1. Ru(0001), with a quarter layer of O in hcp hollows (2×2) versus amorphous SiO2 with 4.1 OH per nm², initial uptake of tricarbonyl(trimethylenemethane)ruthenium with no inhibitor, 10 Pa precursor partial pressure: transition-state theory on r²SCAN+rVV10 (no better than guessing on published processes) (remark: this method missed its lab check on sticking probabilities; first steps on ideal surfaces, not a film's selectivity; one patch of a glass that a learned potential made; the limits are for a further step that takes 1 s or no time; the reference surface relaxed to a lower form; the slab has a lower form; this approach missed its lab check on selectivity; uptake on O-covered Ru may be too high) lower limit of log10 of the uptake rate on O-covered Ru over that on SiO2 (250 °C) 7.3, lower limit of log10 of the uptake rate on O-covered Ru over that on SiO2 (350 °C) 7.0, upper limit of log10 of the uptake rate on O-covered Ru over that on SiO2 (250 °C) 8.8, upper limit of log10 of the uptake rate on O-covered Ru over that on SiO2 (350 °C) 10.3